DFT results

Within B3LYP-D4/C-PCM, the first intermediate on the reaction profile for Y-O bond breaking in water with H3PO4 as the etchant (Y2O3 represented by the YF2(H2O)-OY(OH)2(H2O) cluster) (3 further explicit waters, etchant at 1 mol/L, a path on which the metal first binds the new group; at this point: with the bond whole and a new group other than water on the metal) is found to have an Y–O distance to the leaving group of 2.252 Å.